| compound | symmetry | system | method | remark | result |
|---|---|---|---|---|---|
| H-covered In0.5Ga0.5P(001)-2×2 | - | band of the P-P stretch of PH2 bonded to P (mixed with the motion of the slab's own bonds; one mode per cell) at the reacting site after the step PH3(g) + H* → PH2* + H2(g) (at a surface P atom; with one H on each dimer), supercell cross-section 1.3 nm² | DFT-PBEsol | the product may have lower forms | harmonic wavenumber 459 cm-1 |
| (20-23) TB in WC-type TaN | - | - | DFT-PBEsol | not checked against measurements; a lower structure may exist; the cut leaves faces that lie above the crystal's plain ones | work of separation 4.58 J/m² |
| amorphous In-Ga-Zn-O (In:Ga:Zn = 4:1:1) | - | Ga atom (neighbours O at 1.87, 1.88, 1.90 and 1.98 Å; nearest metal Zn at 3.05 Å), melt-quench model no. 1, without defects | LAK ΔSCF on r²SCAN geometries | not checked against measurements; a learned potential made the glass | core-level Ga 2p binding-energy shift (relative to its element's mean in the defect-free film) 0.36 eV |
| bare Cu(100) surface | - | ordered monolayer of the phosphonic acid C18H39O3P (R-PO(OH)2 → RPO3* + H2, R = octadecyl) | BEEF-vdW on rev-vdW-DF2 geometries | this kind of calculation missed its lab check | packing density with the lowest energy per molecule (out of 3.94, 4.51 and 5.26) 3.94 molecules/nm² |
| Ru(0001) with a quarter monolayer of atomic oxygen adsorbed at hcp hollows in a (2×2) arrangement | - | C atom (in C6H5S; bonded to H and 2 C, and to Ru of the surface; C-C 1.41 to 1.44 Å, C-surface Ru 2.36 Å) of reacted PhSH (split into C6H5S (on O and Ru) and H (on Ru)), coverage 0.99 × 10¹⁴ cm⁻² | RPBE ΔSCF on r²SCAN+rVV10 geometries | its lab check passed, but had no case like this; other products may be lower | core-level C 1s binding energy (from the Fermi level, calibrated to one measured line) 284.34 eV |
| H-passivated Si(001)-2×1, except at the reaction site, with a single subsurface Sb atom just below that site | - | reaction Si2H6(g) → SiH3* + SiH3* (dissociative adsorption) at the two atoms of one dimer (bare Si and bare Si), periodic surface cell, 2.36 nm² | transition-state theory on r²SCAN+rVV10 | this method missed its lab check on barriers; a lower path may exist | log10 of the rate constant of crossing the barrier in s⁻¹ (from the adsorbed state, 800 °C) 5.7; log10 of the rate constant of crossing the barrier in s⁻¹ (from the adsorbed state, 1000 °C) 6.7 |
| 2H-MoS2 | P63/mmc | Re on Mo's site | DD-RSH-CAM | - | emission width at 300 K (hole capture at charge 0) 0.24 eV |
| gaseous GaCl(OH) | - | name: chloro(hydroxo)gallium | B2GP-PLYP-D3(BJ)//ωB97X-D3(BJ) | not checked against measurements | vertical ionization energy 9.01 eV; adiabatic ionization energy 7.94 eV; vertical electron affinity 1.95 eV; adiabatic electron affinity 2.63 eV; anion vertical detachment energy 3.29 eV |
| Hf0.5Zr0.5O2 in the monoclinic P21/c phase with cation-site fractions of 6.25% Y and 3.12% Ge and a compensating O-site vacancy fraction of 1.56% | - | unstressed, disorder represented by a single Zr15Hf14Y2GeO63 quasirandom cell | r²SCAN+rVV10 | - | mean static permittivity (at fixed strain) 18.2; lowest principal static permittivity (at fixed strain) 15.3; middle principal static permittivity (at fixed strain) 19.0; highest principal static permittivity (at fixed strain) 20.4 |
| (001)-oriented SrRuO3/P4mm-PbTiO3/SrRuO3 heterostructure with SrO-terminated electrodes under short-circuit boundary conditions | - | 17 cation planes thick, ending in TiO2, cubic perovskite SrRuO3 strained to fit the film, abrupt single-domain model, with Zr in place of all the outermost cations at its top interface, polarized toward the top interface | r²SCAN+rVV10 | not checked against measurements | out-of-plane strain in the film's middle (relative to the bulk at the same in-plane lattice) -2.8 %; mean out-of-plane polar cation-anion offset in the bulk 0.41 Å |
| 5-layer stack of WSe2 in AbA BcB CbC BcB CbC stacking | - | stacking sequence read from the bottom up, capital letters denote anions | DFT (LDA) | not checked against measurements | lattice constant (fixed at the lone layer's) 3.252 Å; electrostatic potential step (vacuum above minus below) -66.2 mV; out-of-plane 2D polarization (positive upward) -0.586 pC/m |
| TiSi2 (titanium disilicide) | Fddd | interstitial carbon (C_i) diffusion, a < b < c setting, along [001], the slowest diffusion direction | PBEsol + harmonic transition-state theory on rescaled r²SCAN geometries and vibrations | not checked against measurements; the barrier for three-dimensional diffusion is at rougher settings | log10 of the diffusivity in m²/s (100 °C) -22.4; log10 of the diffusivity in m²/s (400 °C) -15.2; log10 of the diffusivity in m²/s (800 °C) -12.0; activation energy of diffusion (Arrhenius slope at 400 °C) 1.18 eV; log10 of the diffusion prefactor D0 in m²/s (400 °C) -6.4 |
| wurtzite AlN | P63mc | C on N's site, charge 0, spin 1/2, about Cs symmetry, nucleus: Al with 3 N at 1.87 to 1.89 Å and 1 C at 2.03 Å, 2.03 Å from the atom with the most spin | PBEsol on HSE06 geometries | the isotropic part lacks core polarization | isotropic ²⁷Al hyperfine coupling a 41.0 MHz; axial ²⁷Al hyperfine coupling b (A∥ = a + 2b) 14.7 MHz |
| Σ5 (310)[001] symmetric tilt grain boundary in bcc Mo | - | elongated normal to the grain boundary at 0 K with transverse dimensions constrained, 26-site bicrystal of least width 3.2 Å, boundaries separated by 13 Å, 450 eV plane-wave cutoff, strain based on the clean bicrystal's length, positive values tensile | DFT-PBEsol | - | normal stress (at 14.25% strain) 35.2 GPa |
| gas-phase reaction Ba(guan)2 → Ba(guan) + guan | - | guan: N,N'-diisopropyl-2-dimethylamidoguanidinato | r²SCAN-D4//PBE0-D3(BJ) | not checked against measurements | bond dissociation enthalpy at 298 K 355.9 kJ/mol |
| clean W(100) surface | - | one impact of a neutral 25 eV He atom, projectile launched perpendicular to the surface, aimed to miss top-layer tungsten by 0.46 Å and tungsten 1.5 Å deep by 1.80 Å, 0 K substrate, depths taken from the highest host atom, negative above it | r²SCAN molecular dynamics | one trajectory, not a mean | depth of the projectile (at 0.4 fs) -3.47 Å; depth of the projectile (at 2.2 fs) -2.82 Å; depth of the projectile (at 4.1 fs) -2.17 Å; depth of the projectile (at 6 fs) -1.52 Å; depth of the projectile (at 8.5 fs) -0.87 Å; depth of the projectile (at 11 fs) -1.05 Å |
| subsurface interstitial O under the Al-terminated Al3Ti(110) surface | - | the most weakly bound atom of an adsorbed layer of 10.0 O atoms/nm² (7 per cell), with the others left on the surface, most stable site up to 2.15 Å deep | r²SCAN+rVV10 on rescaled rev-vdW-DF2 geometries | the same calculation in rev-vdW-DF2 missed its lab check on pure metals; the layer reconstructs the surface, and other reconstructions may be lower; metastable, as a structure with another adatom moved lies lower; reference state: metastable, as a structure with one of the layer's atoms under the surface lies lower | energy relative to O on the surface 0.08 eV |
| native oxide of molybdenum, modeled as amorphous MoO3 with 4.1 OH per nm² | - | reaction butanal → C4H7O* + H* (as an enolate), simulation cell cross-section 1.46 nm² | HSE06-D3(BJ)//r²SCAN+rVV10 | r2SCAN+rVV10 missed its lab check on barriers; one patch of a glass that a learned potential made | activation barrier (from the adsorbed state) 1.31 eV; transition-state energy (relative to the separated reactants) 0.38 eV |
| N2* dissociation to 2 N* on Rh(111) pre-covered with 7.0 Cl atoms/nm² | - | cell cross-section 1.01 nm^2 | optB88-vdW//rev-vdW-DF2 | not checked against measurements | reaction energy (each species adsorbed separately) 1.27 eV |
| the reaction SiIN(CH3)2* → N(CH3)2* + SiI* on Si-terminated TaSi2(10-12) | - | - | harmonic transition-state theory on RPBE//rev-vdW-DF2 | - | log10 of the forward rate constant in s⁻¹ (200 °C) 9.9; log10 of the forward rate constant in s⁻¹ (300 °C) 10.5; log10 of the forward rate constant in s⁻¹ (400 °C) 11.0; log10 of the backward rate constant in s⁻¹ (300 °C, per site at unit coverages) 8.1 |
| the aqueous cleavage of the Si-N bond of Si(NHSiH3)3-NH2 (a cluster model of silicon nitride) by water | - | 3 further explicit waters, in pure water, associative path | PBE0-D3(BJ)/SMD//B3LYP-D4 | this method missed its lab check | Gibbs energy of the reactant complex relative to the separated reactants (25 °C) 12.5 kJ/mol; Gibbs energy of the first transition state relative to the separated reactants (Si-O forms, 25 °C) 80.9 kJ/mol; Gibbs energy of the intermediate relative to the separated reactants (adduct, 25 °C) 5.2 kJ/mol; Gibbs energy of the product complex relative to the separated reactants (25 °C) -39.7 kJ/mol |
| gaseous MoCp(OH)2 | - | name: (cyclopentadienyl)dihydroxomolybdenum | binary-encounter-Bethe (BEB) theory on Hartree-Fock orbitals with an ωB97M-V threshold | not checked against measurements; Hartree-Fock's electronic state may differ from DFT's; a ground state's spin is unsure | peak total electron-impact ionization cross section 19.0 Å²; electron energy at the peak of the ionization cross section 80 eV |
| unsupported (100) nanosheet of 8 cation layers taken from cubic rock-salt ZnO (Fm-3m) | - | nothing adsorbed on either face | one-shot HSE06 on r²SCAN+rVV10 orbitals and geometries | not checked against measurements; the k-mesh can miss a band edge | electron affinity (from the bulk band edge, mean of both faces) 3.54 eV |
| V_O with NH added, near the amorphous HfO2/amorphous In2O3 interface | - | 1.3 angstroms inside the In2O3 (amorphous) from interface 1 | HISS | one site in one model; not checked against measurements | binding energy (positive if bound) relative to a free NH radical (charge 0 before and after) 4.42 eV |